Calculated properties

Zr2TiN2 (C2/m), neutral N vacancy (next to 2 Ti and 4 Zr), 30-atom cell, from the pure elements / optPBE-vdW (remark: doubtful: it includes the strain energy of another functional's geometry) / energy of formation: 4.18 eV
Y2ScInO (P4/mmm), neutral O vacancy, 30-atom cell, from the pure elements / MS0 (remark: doubtful: it includes the strain energy of another functional's geometry) / energy of formation: 6.65 eV
Al2Ga4P3Sb3 (P3m1, No. 156), neutral V(Ga) center (site 2 of 4), 36-atom supercell, referenced to the pure elements / PBEsol+D3 (remark: doubtful: it includes the strain energy of another functional's geometry) / energy of formation: 1.75 eV
Sr3RuO6 (strontium ruthenium oxide) (R-3, No. 148), neutral V(O) center (site 2 of 2), 40-atom supercell, referenced to the pure elements / r2SCAN+rVV10 (remark: doubtful: it includes the strain energy of another functional's geometry) / energy of formation: 1.97 eV
As3BIn2 (P3m1, No. 156), neutral V(B) center (site 2 of 2), 48-atom supercell, referenced to the pure elements / MS1 (remark: doubtful: it includes the strain energy of another functional's geometry) / energy of formation: -0.66 eV
ScIn (P4/mmm), neutral Sc-on-In antisite, 32-atom cell, Sc-rich / r2SCAN meta-GGA / energy of formation: -0.08 eV
Hf3O8Si (P-43m, No. 215), neutral V(O) center (3-fold site), 48-atom supercell, referenced to the pure elements / optB88-vdW (remark: doubtful: it includes the strain energy of another functional's geometry) / energy of formation: 6.64 eV
Al2In3P3Sb2 (Cm, No. 8), neutral Sb(Al) center (next to 4 P), 30-atom supercell, referenced to the pure elements / SG4 / energy of formation: 1.39 eV
Ni6AlTe2 (nickel aluminum telluride) (Cm, No. 8), neutral Te(i) center, 36-atom supercell, referenced to the pure elements / MACE-MPA-0 (machine-learned potential) / energy of formation: 2.14 eV
TiMoSi (titanium molybdenum silicide) (Pnma, No. 62), neutral Mo(Ti) center, 24-atom supercell, referenced to the pure elements / DFT (PBEsol) / energy of formation: 1.27 eV
AsIn6NP4 (R3, No. 146), neutral As(In) center (site 1 of 4), 24-atom supercell, referenced to the pure elements / N12 (remark: doubtful: it includes the strain energy of another functional's geometry) / energy of formation: 1.51 eV
Sr2NiCuP2 (strontium nickel copper phosphide) (P-6m2, No. 187), neutral P(i) center, 24-atom supercell, referenced to the pure elements / BEEF-vdW (remark: doubtful: it includes the strain energy of another functional's geometry) / energy of formation: 1.30 eV
VRu4Ge3 (vanadium ruthenium germanide) (I4/mmm, No. 139), neutral vanadium-on-ruthenium antisite defect, 32-atom supercell, referenced to the pure elements / r2SCAN+rVV10 / energy of formation: 0.00 eV
PdNi3Se6 (R3), neutral Ni vacancy (site 3 of 3), 30-atom cell, from the pure elements / MACE-MPA-0 (machine-learned potential) / energy of formation: 1.00 eV
Pt5In2 (Cccm), neutral O interstitial, 28-atom cell, Pt-rich / r2SCAN meta-GGA / energy of formation: -0.36 eV
HfNb5C4 (hafnium niobium carbide) (P-1, No. 2), neutral Hf(Nb) center (site 1 of 3), 30-atom supercell, referenced to the pure elements / r2SCAN+SOC (remark: doubtful: it includes the strain energy of another functional's geometry) / energy of formation: -0.31 eV